Computed values

| Crystal | Space group | System | Theory | Remark | Result |
|---|---|---|---|---|---|
| Al$_{3}$Ti | I4/mmm | ruthenium diffusing by the vacancy mechanism, begun from Ru on an Al site and an Al vacancy, lowest pair configuration with Ru relocated to an Ti site | PBEsol on r²SCAN geometries | not checked against measurements; an upper bound; activation energies built on it missed their lab check | migration barrier (within the (001) plane) 1.51 eV; upper bound on the migration barrier (in all three dimensions) 2.12 eV; top of the highest hop in which the guest moves (above the lowest guest-vacancy pair) 1.44 eV |
| amorphous In-Ga-O with In:Ga = 1:1 | - | O atom (bonded to 1 In and 2 Ga; 3.09 Å from the defect) at interstitial H (charge +1; as a hydroxyl; nearest metals Ga at 2.5 Å, In at 2.7 Å, In at 2.7 Å, Ga at 2.8 Å and In at 3.1 Å) | r²SCAN | such values missed their lab check; a learned potential made the glass | quadrupole coupling C_Q of ¹⁷O 5.11 MHz; field-gradient asymmetry η 0.84 |